Calculated properties

1. PdF4 (Fdd2): r2SCAN meta-GGA mean on-site force constant Φ_ii of Pd 691 N/m, mean on-site force constant Φ_ii of F 168 N/m
2. La2Ti2O7 (Cmc2_1), electrons as charge carriers: r2SCAN + SOC Seebeck coefficient (1e+18 cm⁻³ doping, 300 K) -588 μV/K, Seebeck coefficient (1e+19 cm⁻³ doping, 300 K) -391 μV/K, Seebeck coefficient (1e+20 cm⁻³ doping, 300 K) -203 μV/K, Seebeck coefficient (1e+21 cm⁻³ doping, 300 K) -85 μV/K
3. MgHgSi2As4 (I-4), free holes: r2SCAN + SOC (remark: The undoped crystal's own electrons and holes change the coefficient by 10 μV/K or more up to 10¹⁸ per cm³ at 900 K, and the second set's often at heavier doping and lower temperature too. Those values hang on the gap, and on giving electrons and holes the same relaxation time. r2SCAN usually makes a gap too narrow. HSE06 gives these bands a gap of 1.46 eV) maximum power factor divided by relaxation time at room temperature 23 ×10¹⁰ W/(m K² s), maximum power factor divided by relaxation time at 600 K 51 ×10¹⁰ W/(m K² s), maximum power factor divided by relaxation time at 900 K 66 ×10¹⁰ W/(m K² s)
4. Li2ZnGeO4 (Pmn2_1): r2SCAN meta-GGA highest polar LO phonon frequency 803 cm⁻¹
5. Sr4Zr3O10 (I4/mmm), electrons: HSE06 + SOC maximum power factor divided by relaxation time at room temperature 5.7 ×10¹⁰ W/(m K² s), maximum power factor divided by relaxation time at 600 K 14 ×10¹⁰ W/(m K² s), maximum power factor divided by relaxation time at 900 K 29 ×10¹⁰ W/(m K² s)
6. MgHgCd2Se4 (I-42m): r2SCAN + SOC (remark: The undoped crystal's own electrons and holes change the coefficient by 10 μV/K or more up to 10¹⁸ per cm³ at 900 K, and the second set's often at heavier doping and lower temperature too. Those values hang on the gap, and on giving electrons and holes the same relaxation time. r2SCAN usually makes a gap too narrow. HSE06 gives these bands a gap of 1.50 eV) intrinsic thermopower at 600 K -670 μV/K, intrinsic thermopower at 900 K -438 μV/K
7. Rb2Pd(NO2)2Cl2 (Cmce), electrons as charge carriers: r2SCAN + SOC maximum power factor divided by relaxation time at room temperature 16 ×10¹⁰ W/(m K² s), maximum power factor divided by relaxation time at 600 K 19 ×10¹⁰ W/(m K² s), maximum power factor divided by relaxation time at 900 K 18 ×10¹⁰ W/(m K² s)
8. BaSr2Sb2 (P-3m1): r2SCAN+rVV10 volume 42 Å³/atom
9. NiGa2Te4 (P1), at 300 K: r2SCAN+rVV10 single-grain lattice thermal conductivity κ_l (a axis, 100 nm grain) 1.6 W/mK, κ_L along b in a single 100 nm grain 1.7 W/mK, phonon thermal conductivity in the c direction inside one 100 nm grain 2.0 W/mK
10. CaCuScTe2Se (Cmcm): r2SCAN + SOC (remark: The undoped crystal's own electrons and holes change the coefficient by 10 μV/K or more up to 10¹⁸ per cm³ at 600 K and up to 10¹⁹ at 900 K, and the second set's often at heavier doping and lower temperature too. Those values hang on the gap, and on giving electrons and holes the same relaxation time. r2SCAN usually makes a gap too narrow. HSE06 gives these bands a gap of 0.84 eV) intrinsic σ/τ along the a axis at room temperature 0.00050 ×10¹⁸ per Ω m s, intrinsic σ/τ along the a axis at 600 K 0.087 ×10¹⁸ per Ω m s, intrinsic σ/τ along the a axis at 900 K 0.66 ×10¹⁸ per Ω m s, σ_bb/τ at zero doping and T = 300 K 0.00022 ×10¹⁸ per Ω m s, σ_bb/τ at zero doping and T = 600 K 0.041 ×10¹⁸ per Ω m s, σ_bb/τ at zero doping and T = 900 K 0.31 ×10¹⁸ per Ω m s
11. BaSrAg2Te2F2 (P4mm): r2SCAN meta-GGA single-axis rms displacement u_rms (Ag, 298 K) 0.162 Å, single-axis rms displacement u_rms (Ba, 298 K) 0.105 Å, single-axis rms displacement u_rms (Sr, 298 K) 0.112 Å, single-axis rms displacement u_rms (Te, 298 K) 0.114 Å, single-axis rms displacement u_rms (F, 298 K) 0.118 Å
12. huntite-type NdFe3(BO3)4: r2SCAN+U single-axis rms displacement u_rms (Nd, 0 K) 0.035 Å, single-axis rms displacement u_rms (Fe, 0 K) 0.039 Å, single-axis rms displacement u_rms (B, 0 K) 0.051 Å, single-axis rms displacement u_rms (O, 0 K) 0.057 Å
13. Ba3SrNb2O9 (P63/mmc), holes: r2SCAN + SOC Seebeck coefficient (1e+18 cm⁻³ doping, 600 K) 722 μV/K, Seebeck coefficient (1e+19 cm⁻³ doping, 600 K) 524 μV/K, Seebeck coefficient (1e+20 cm⁻³ doping, 600 K) 327 μV/K, Seebeck coefficient (1e+21 cm⁻³ doping, 600 K) 146 μV/K
14. Cd2Ge2As3P (C2), at 300 kelvin: r2SCAN+rVV10 lattice thermal conductivity along the a axis 6.8 W/mK, lattice thermal conductivity along the b axis 7.3 W/mK, lattice thermal conductivity along [001] 7.2 W/mK
15. La3WN5 (I4/mcm): r2SCAN + SOC (remark: The undoped crystal's own electrons and holes change the coefficient by 10 μV/K or more up to 10¹⁸ per cm³ at 900 K, and the second set's often at heavier doping and lower temperature too. Those values hang on the gap, and on giving electrons and holes the same relaxation time. r2SCAN usually makes a gap too narrow. HSE06 gives these bands a gap of 1.57 eV) electrical conductivity per relaxation time σ/τ of the undoped material at 600 K 0.00065 ×10¹⁸ per Ω m s, electrical conductivity per relaxation time σ/τ of the undoped material at 900 K 0.035 ×10¹⁸ per Ω m s
16. LaYMg2Ag4 (R-3m): r2SCAN meta-GGA room-temperature resistivity 38 μΩ cm